Calculated properties

| crystal | space group | system | functional | remark | result |
|---|---|---|---|---|---|
| Rb2PdPtO4 | Amm2 | (010) surface, 9.7 Å film | SevenNet-l3i5 (machine-learned potential) | - | surface formation energy 0.16 J/m² |
| β-silicon carbide | - | Fe replacing Si (Fe<sub>Si</sub>), 1 out of 27 | PBEsol+DMFT | - | maximum long-time d-shell magnetic moment in the paramagnetic phase 0.103 μ_B; largest instantaneous d-electron local moment 1.489 μ_B |
| Tl<sub>2</sub>HgBr<sub>4</sub>(001) | C2/m | slab thickness = 7.7 Å | TASK | - | IP 6.17 eV |
| Mo4S5Se2Te | - | neutral Se vacancy (site 2 of 2) in a sheet, 36-atom cell | LDA | - | calculated max. energy gap near E<sub>F</sub> 0.860 eV; calculated E<sub>LUMO</sub> − E<sub>HOMO</sub> 0.860 eV |
| Ir<sub>2</sub>NiGe<sub>4</sub>(110) | C2/m | slab thickness = 10.1 Å | r2SCAN | - | electronic density of states near the Fermi level (within about 0.2 eV) 0.438 states/eV per atom |
| Zr6Ti12O | R-3m | neutral H interstitial, 38-atom cell, from the pure elements | PET-OMAD-S (machine-learned potential) | - | formation energy -0.74 eV |
| SrZn2F6 | P-31m | - | PBEsol | without LO-TO splitting | highest-frequency Γ mode without LO–TO splitting 438 cm-1 |
| CoNi<sub>4</sub>Cu<sub>5</sub> | C2/m | - | MACE-MPA-0 (machine-learned potential) | - | isotropic shear modulus μ (Hill approximation) 70.09 GPa; Hill-averaged Young's modulus 183.4 GPa; Poisson's ratio (Voigt–Reuss–Hill average) 0.308; v<sub>L</sub> (polycrystal) 5.334 km s⁻¹; shear sound speed (polycrystalline) 2.809 km s⁻¹; θ<sub>D</sub> from elastic constants 415.1 K |
| RaB<sub>2</sub>PbO<sub>6</sub> | R-3 | neutral H interstitial (H<sub>i</sub>), 40-atom supercell | HSE06 | - | calculated max. energy gap near E<sub>F</sub> 3.374 eV; calculated E<sub>LUMO</sub> − E<sub>HOMO</sub> 3.374 eV; net spin magnetisation per cell 1 μ_B |
| ScAgSe<sub>2</sub>(001) | P2<sub>1</sub>2<sub>1</sub>2<sub>1</sub> | slab thickness = 19.6 Å | HSE06 | - | CBM depth below vacuum 4.54 eV |
| Ti2TaNbC2 | P3m1 | neutral Nb vacancy (site 1 of 2), 48-atom cell | r2SCAN | - | electronic density of states near the Fermi level (within about 0.4 eV) 0.684 states/eV per atom |
| B2 iron monosilicide | - | Zn replacing Si (Zn<sub>Si</sub>), 1 out of 16 | OFR2 | doubtful: the average over energy may be far from the value at the Fermi level itself, and can even change the other way | electronic density of states near the Fermi level (within about 0.4 eV) 0.214 states/eV per atom |
| Ba<sub>3</sub>Ge<sub>4</sub> | Cmmm | neutral Ba vacancy (V<sub>Ba</sub>) (site 2 of 5), in the barium-rich limit, using a cell of 28 atoms | LDA | doubtful: it includes the strain energy of another functional's geometry | formation energy 3.31 eV |
| VInF3 | C2/m | - | vdW-DF | - | net magnetic moment μ 0.50 μB/atom |
| BaCuSb(11-20) | P6<sub>3</sub>/mmc | slab thickness = 6.8 Å | HSE06 | - | CBM depth below vacuum 2.78 eV |
| Sc<sub>3</sub>RuPd<sub>2</sub>(101) | P4/mmm | slab thickness = 9.2 Å | PBEsol | - | surface formation energy 2.00 J/m² |
| Na<sub>2</sub>MgSnSe<sub>4</sub> | I-4 | - | PET-OMAD-S (machine-learned potential) | - | ΔE<sub>f</sub> -0.86 eV atom⁻¹ |
| Ca<sub>5</sub>Au<sub>4</sub>Ge(110) | P4/mmm | slab thickness = 10.0 Å | r²SCAN+SOC | doubtful: it includes the strain energy of another functional's geometry | surface formation energy 0.72 J/m² |
| BaFeP | P4/nmm | neutral Ba vacancy (V<sub>Ba</sub>), 24-atom supercell | HSE06 | - | electronic density of states near the Fermi level (within about 0.4 eV) 0.515 states/eV per atom |
| Mo<sub>2</sub>V<sub>2</sub>S<sub>7</sub>Se | P3m1 | - | rVV10 | - | lattice parameter a 3.231 angstrom; unit cell dimension c 24.66 angstrom |
| HfCoNi<sub>4</sub> | F-43m | Au replacing Ni (Au<sub>Ni</sub>), 1 out of 16 | PBEsol+DMFT | - | maximum long-time d-shell magnetic moment in the paramagnetic phase 1.586 μ_B; largest instantaneous d-electron local moment 1.837 μ_B |
| Bi<sub>2</sub>Si<sub>3</sub>O<sub>9</sub> | P6<sub>3</sub>/m | H replacing O (H<sub>O</sub>) (next to 2 Si), 1 out of 18 | HSE06 | doubtful: it includes the strain energy of another functional's geometry | energy of substitution 7.23 eV |
| Rb2NiBr5 | I4mm | (100) surface, 7.4 Å film | PBEsol | - | CBM depth below vacuum 5.43 eV |
| Cr<sub>2</sub>FeGaN | P4/mmm | neutral Cr on the Fe site (Cr<sub>Fe</sub>), 30 atoms per supercell, pure elements as reference | PBEsol | - | formation energy 0.08 eV |